orthorhombic ThC [#63]; r²SCAN; density 10.34 g cm⁻³; E_hull (compound itself excluded from the hull) 192 meV/atom; cohesive energy of the solid 7.00 eV/atom; DOS at the Fermi level 0.24 per eV per atom [experimental value: ThC (cubic, Fm-3m): density 10.67 g/cm³ (theoretical), cohesive energy 7.35 eV per atom (atomization energy from thermochemical data at 298 K)]
monoclinic ScTi3N5 [#8]; r²SCAN; density 4.38 g cm⁻³; E_hull (compound itself excluded from the hull) 56 meV/atom; cohesive energy of the solid 6.42 eV/atom
rhombohedral Ta3V [#166]; r²SCAN; density 14.31 g cm⁻³; E_hull (compound itself excluded from the hull) 100 meV/atom; cohesive energy of the solid 7.09 eV/atom; DOS at the Fermi level 0.86 per eV per atom
monoclinic BiAuHfTe4 [#12]; r2SCAN+rVV10; density 7.93 g cm⁻³; E_hull (compound itself excluded from the hull) 84 meV/atom; cohesive energy of the solid 3.74 eV/atom
orthorhombic MnTcF6 [#31]; r2SCAN+U; density 3.88 g cm⁻³
Nb2VO4 [P1]; r2SCAN+U; density 5.59 g cm⁻³
Pd2O(SO4) [P2/m]; r2SCAN+rVV10; density 5.48 g cm⁻³; E_hull (compound itself excluded from the hull) 27 meV/atom; cohesive energy of the solid 4.23 eV/atom; DOS at the Fermi level 0.05 per eV per atom
ScTi3Sb4 [C2/m]; r2SCAN+rVV10; density 6.18 g cm⁻³; E_hull (compound itself excluded from the hull) 22 meV/atom; cohesive energy of the solid 4.46 eV/atom; DOS at the Fermi level 0.61 per eV per atom
orthorhombic Cu3GaO3 [#38], spin-paired calculation; r2SCAN+U; density 6.95 g cm⁻³; DOS at the Fermi level 0.055 per eV per atom
monoclinic Li3MgNi3OsO8 [#3]; r2SCAN+U; density 6.08 g cm⁻³
triclinic SnMoN [#2]; r2SCAN+rVV10; density 7.93 g cm⁻³; E_hull (compound itself excluded from the hull) 98 meV/atom; cohesive energy of the solid 5.06 eV/atom; DOS at the Fermi level 0.35 per eV per atom
monoclinic SrCuAsF7 [#11]; r²SCAN; density 3.83 g cm⁻³; E_hull (compound itself excluded from the hull) 42 meV/atom; cohesive energy of the solid 4.17 eV/atom